With hybrid DFT (HSE06), we obtain for 2H-SnS2 a calculated minimum direct band gap of 2.690 eV. As measured, it has a smallest direct gap of 2.88 eV (CdI2 type, single crystal, forbidden direct transitions, optical absorption).

With GFN1-xTB (tight binding), we obtain for Ga3Al3NP5 (Cm, No. 8) a polycrystalline shear modulus in the Voigt-Reuss-Hill approximation of 37.26 GPa and an E_VRH of 95.14 GPa.

Calculations on ScTaO4 (P21) (+4.5% biaxial strain in the (100) plane, other dimensions held) with hybrid DFT (HSE06) yield a calculated minimum direct band gap of 4.785 eV.

With r2SCAN0, we obtain for Cu4In3GaO8 (P2/m) a calculated band gap of 2.76 eV.